Simulation summary

At the SOGGA level, orthorhombic As₂Bi₃Ga₃In₂ (Imm2) (+1.5% biaxial (001) strain at constant perpendicular cell length) shows an average DOS within approximately ±0.2 eV of the Fermi level of 0.122 states/eV per atom.

At the HSE06 level, tetragonal CuNpOP (P4/nmm) (uniaxially strained by +2.4% along [001], zero transverse strain) shows a maximum atom-resolved spin moment of 3.085 μ_B.

According to PET-OMat-S (machine-learned potential), cubic AgLaNi₄ (F4̄3m) has a ΔHf of -0.20 eV atom⁻¹.

At the LDA level, C2N4O4S3 (C2/c) (-3% biaxial strain in the (001) plane) shows a me* of 2.98 mₑ.

At the r2SCAN level, orthorhombic ordered ScTe₀.₇₅Se₀.₂₅ (Cmmm) (+1.2% strain applied along the [100] axis) shows a maximum first-shell bond length around scandium of 3.138 Å and an average strain perpendicular to the loading direction of -0.415 %.

At the HSE06 level, cubic MoTa₄Ti (F4̄3m) shows a volume per atom of 18.2 Å^3/atom.

According to HSE06, tetragonal CuPS₃ (P4₂/mnm) (under an applied pressure of 4 GPa) has a me* of 1.09 mₑ.

At the r2SCAN level, tetragonal Ga₄SiSr₂Zn₃ (P4̄m2) ((001) biaxial strain, ε = +0.8%) shows a volume per atom of 20.3 Å^3/atom.

According to HSE03+SOC, rhombohedral Al₃Ga₃InP₇ (R3m) has a me* of 0.37 mₑ.

At the LDA level, tetragonal CaH₄K₂ (I4/mmm) shows a VRH shear modulus G of 16.25 GPa, a Young's modulus (Voigt–Reuss–Hill average) of 39.64 GPa, a C11 of 53.12 GPa, a C12 of 7.38 GPa and a C13 of 10.64 GPa.

At the PBEsol level, hexagonal aluminum diboride (AlB₂) (P6/mmm) shows a volume per atom of 8.5 Å^3/atom.

According to PBEsol, trigonal Ir₂RuSi₂ (P3̄m1) has an average DOS within approximately ±0.2 eV of the Fermi level of 0.546 states/eV per atom, a VRH shear modulus G of 108.7 GPa, a Young's modulus (Voigt–Reuss–Hill average) of 285.6 GPa, a C11 of 418.7 GPa, a C12 of 184.0 GPa and a C13 of 197.6 GPa.

According to AM05, tetragonal FeGa₂MnNi₄ (P4/mmm) (remark: doubtful: the result may owe much to the strain of another method's geometry) has an average DOS within approximately ±0.2 eV of the Fermi level of 0.877 states/eV per atom.

According to HSE06, Cs2I3Br (C2/m) has a theoretical smallest direct gap of 2.065 eV.

At the MACE-MPA-0 (machine-learned potential) level, Al2TaNbO8 (P-1) shows a ΔHf of -3.00 eV atom⁻¹.

At the HSE06+D3(BJ) level, cubic vanadium disulfide (VS₂) (Pa3̄) shows a theoretical E_gap of 2.36 eV.